crystal & space group & system & method & remark & result \\
\hline
gallium mononitride & P6$_3$mc & magnesium interstitial at a perfect basal screw dislocation with b = 1/3⟨11-20⟩, Burgers vector 1/3⟨11-20⟩, line along ⟨11-20⟩, core structure: shuffle set, in the middle of a six-membered ring, one defect per 12.7 Å of line & r2SCAN & not checked against measurements & Fermi level above the bulk VBM at which the defect at the core changes between charge states +2 and +1 0.82 eV; Fermi level above the bulk VBM at which the defect at the core changes between charge states +1 and 0 1.13 eV \\
carborundum & P6$_3$mc & C-site F impurity at the basal 90° Shockley partial dislocation with Si core, 4H polytype, Burgers vector 1/3⟨1-100⟩, line along ⟨11-20⟩, glide plane (0001), core structure: glide set, with the double-period reconstruction, one defect per 12.3 Å of line & r2SCAN & not checked against measurements & Fermi level above the bulk VBM at which the defect at the core changes between charge states +1 and 0 1.67 eV; Fermi level above the bulk VBM at which the defect at the core changes between charge states 0 and -1 2.05 eV; ε(+3/+1) − E$_{VBM}$ in the bulk 0.74 eV; ε(+1/0) − E$_{VBM}$ in the bulk 2.42 eV; ε(0/-1) − E$_{VBM}$ in the bulk 2.60 eV \\